First-principles data

r2SCAN ΔSCF on r2SCAN+rVV10 geometries predicts that a surface Zr atom (bonded to 6 O, and to N of the adsorbate; 0.9 Å below the adsorbate-free surface's top heavy atom; one of 3 alike) beside the adsorbed product of the step Hf(NMe2)4 → Hf(NMe2)3* + NMe2* on ZrO<sub>2</sub>(-111) (monoclinic, clean surface) (θ = 0.75 nm⁻²) (remark: its lab check passed, but had no case like this; the product may have lower forms; less sure for a transition metal in a compound) has a Zr 3d5/2 CLS relative to the substrate component of -0.14 eV, a Zr 3d5/2 XPS shift due to initial-state effects, measured from the substrate's own peak of -0.09 eV and a final-state term of ΔE<sub>B</sub>(Zr 3d5/2) relative to the substrate peak of -0.05 eV. r2SCAN ΔSCF on r2SCAN+rVV10 geometries gives a Zr atom (in Cl3Zr; bonded to 3 Cl, and to O of the surface) of reacted ZrCl4 (split into Cl3Zr (on O) and Cl (on Si)) on amorphous SiO<sub>2</sub> with a surface Si-CH<sub>3</sub> density of 4.1 nm⁻² (θ = 0.69 nm⁻²) (remark: not checked against measurements; one small patch, and a learned potential made the glass; other products may be lower; less sure for a transition metal in a compound) a Zr 3d5/2 binding energy shift relative to Zr bonded to 4 Cl in gas-phase ZrCl<sub>4</sub> of -1.48 eV, an initial-state component of the Zr 3d5/2 binding energy shift with respect to Zr coordinated by 4 Cl atoms in gaseous ZrCl<sub>4</sub> of -0.92 eV and a Zr 3d5/2 core-level shift minus its initial-state part, relative to Zr bonded to 4 Cl in gas-phase ZrCl<sub>4</sub> of -0.56 eV.